Simulation summary

r2SCAN meta-GGA predicts that Na2HgCdF6 [P2_1/c] has a number of electrons in occupied 5d states per Hg atom of 9.9, a band center ε_5d − E_VBM of occupied Hg states of -3.94 eV, a number of electrons in occupied 4d states per Cd atom of 9.9, a band center ε_4d − E_VBM of occupied Cd states of -5.43 eV, a number of electrons in occupied 2p states per F atom of 5.8 and a band center ε_2p − E_VBM of occupied F states of -2.33 eV.

r2SCAN+rVV10 gives C19H24N4O2 [P1] an average Bader volume per C atom of 9.7 Å3, an average Bader volume per H atom of 6.1 Å3, an average Bader volume per O atom of 16.1 Å3 and an average Bader volume per N atom of 14.1 Å3.

r2SCAN+U+rVV10 shifted to the HSE06 gap gives Ti2I3Br3 [P-62m] an ordinary index no at 589 nm (E ⊥ c) of 2.32 and a refractive index at 589 nm for light polarized along c of 2.48.

r2SCAN meta-GGA predicts that Sc3Mg2In [P4/mmm] has a ρλ figure of merit along the worst transport axis of 20.9 ×10⁻¹⁶ Ω m².

r2SCAN+rVV10 gives Cs2ThIBr5 [I4mm] an effective mass of holes in the a–b plane of 2.0 mₑ and a c-axis hole mass mh,c of 0.91 mₑ.

r2SCAN meta-GGA predicts that Mn24Ni5 [C2] has a cell volume per atom of 13.4 A^3/atom.

r2SCAN shifted to the HSE06 gap gives K6HgF8 [R-3] a direct-transition absorption onset at α = 1 × 10⁴ cm⁻¹ of 5.69 eV, a calculated absorption edge offset above Eg of 0.33 eV, a direct-transition absorption onset at α = 10 × 10⁴ cm⁻¹ of 6.87 eV, a direct contribution to the absorption coefficient at 589 nm of 0.00 per μm and a limiting efficiency of a 0.5-micrometre-thick solar cell based on the direct absorption spectrum of 0.0 %.

r2SCAN meta-GGA predicts that Pd5PtSb2 [Pbam] has an average net Bader charge per Pd atom of -0.17 e, an average net Bader charge per Pt atom of -0.51 e and an average net Bader charge per Sb atom of 0.69 e.

r2SCAN meta-GGA gives G-phase Ti6Ni7Al16 a Vzz(Ti) of 1.85 ×10²¹ V/m², a Ti quadrupolar asymmetry parameter ηQ of 0.00, a magnitude of e²qQ/h at the Ti site of 11.0 MHz and a highest NQR transition frequency for Ti of 2.36 MHz.

r2SCAN meta-GGA predicts that SrCaNi10 [Pmmm] has a site-resolved magnetic moment (Sr) of -0.05 Bohr magnetons and a site-resolved magnetic moment (Ca) of -0.05 Bohr magnetons.

r2SCAN meta-GGA predicts that Ba2Au4Zn3Sn [P-4m2] has a number of electrons in occupied 5s states per Sn atom of 1.7, a DOS-weighted average of E − EF over occupied Sn 5s states of -7.31 eV, a number of electrons in occupied 5p states per Sn atom of 3.5 and a DOS-weighted average of E − EF over occupied Sn 5p states of -2.76 eV.

r2SCAN meta-GGA gives Ni4Pt3Zn [C2] a Ni–Ni nearest-neighbor distance of 2.50 Å, a dNN(Ni–Pt) of 2.55 Å and a dNN(Ni–Zn) of 2.60 Å.